First-principles data

According to ωB97X-D3(BJ), gaseous Y(SiH3)Cl2 (name: dichloro(silyl)yttrium) has a Y-Si distance of 2.857 Å, a Y-Cl distance (center to ligand) of 2.432 Å, a Cl-Y-Cl angle of 125 degrees, a smallest Cl-Y-Si angle of 117 degrees and a largest Cl-Y-Si angle of 118 degrees.